*CHICO + *O → *CICO + *OH on Ru(0001) was studied in harmonic transition-state theory on optB88-vdW//rev-vdW-DF2 (remark: the same calculation in rev-vdW-DF2 missed its lab check on barriers; further bonds break past the saddle), where its base-10 logarithm of the per-site forward rate constant in s⁻¹ at 200 °C and unit coverages equals -27.9, its base-10 logarithm of the per-site forward rate constant in s⁻¹ at 300 °C and unit coverages equals -20.3 and its base-10 logarithm of the per-site forward rate constant in s⁻¹ at 400 °C and unit coverages equals -14.9.
Within harmonic transition-state theory on RPBE//rev-vdW-DF2, the reaction MoN* → Mo* + N* on Mo(111) is found to have a 200 °C forward rate constant, log10(k/s⁻¹) of 4.5, a 300 °C forward rate constant, log10(k/s⁻¹) of 6.0, a 400 °C forward rate constant, log10(k/s⁻¹) of 7.0 and a 300 °C reverse rate constant per site at unit coverages, log10(k/s⁻¹) of 4.3.